First-principles data

Within r2SCAN + one-dimensional multiphonon theory with HSE06 coupling, an interstitial nitrogen atom in silicon (Si) (μ_tot(q = 0) = 1 μB, μ_tot(q = -1) = 0 μB, q = -1 in a metastable atomic configuration) (remark: one charge would lose its carrier to a band; such values missed their lab check badly, and real capture can be far faster) is found to have a direct multiphonon capture cross-section at 300 K (electron capture at charge 0) of 2.5e-15 cm².
Within HSE06 + one-dimensional multiphonon theory, an interstitial platinum atom in gallium nitride (GaN) (μ_tot(q = +1) = 1 μB, μ_tot(q = 0) = 0 μB) (remark: such values missed their lab check badly, and real capture can be far faster) is found to have a direct multiphonon capture cross-section at 300 K (hole capture at charge 0) of 8.6e-18 cm², a direct multiphonon capture cross-section at 150 K (hole capture at charge 0) of 6.1e-18 cm², a direct multiphonon capture cross-section at 450 K (hole capture at charge 0) of 1.4e-17 cm², a direct multiphonon capture coefficient at 300 K (hole capture at charge 0) of 8.6e-11 cm³/s and an activation energy of the capture cross-section near 300 K (hole capture at charge 0) of 0.02 eV.
A vacant oxygen site in monoclinic zirconia (O site with 4 Zr ligands, mean bond length 2.21 Å, net spin moment 1 μB when the charge is +1 and 0 μB when it is 0, metastable geometry at charge +1) was studied in HSE06 + one-dimensional multiphonon theory (remark: other routes probably dominate; near or past the s-wave limit, so it only shows fast capture; such values missed their lab check badly, and real capture can be far faster), where its direct multiphonon capture cross-section at 300 K (electron capture at charge +1) equals 3.1e-15 cm², its direct multiphonon capture cross-section at 150 K (electron capture at charge +1) equals 3.1e-15 cm², its direct multiphonon capture cross-section at 450 K (electron capture at charge +1) equals 4e-15 cm², its direct multiphonon capture coefficient at 300 K (electron capture at charge +1) equals 2.1e-08 cm³/s and its activation energy of the capture cross-section near 300 K (electron capture at charge +1) equals 0.01 eV.
Yttrium substituting for hafnium in monoclinic hafnium oxide [P2₁/c, #14] (μ_tot(q = 0) = 1 μB, μ_tot(q = -1) = 0 μB) was studied in DD-r2SCAN + one-dimensional multiphonon theory with HSE06 coupling (remark: the same atoms are lower as another defect; the carrier changes its orbital on the way; the host also self-traps holes; from an extrapolated curve; near or past the s-wave limit, so it only shows fast capture; such values missed their lab check badly, and real capture can be far faster), where its direct multiphonon capture cross-section at 300 K (hole capture at charge -1) equals 1.9e-12 cm².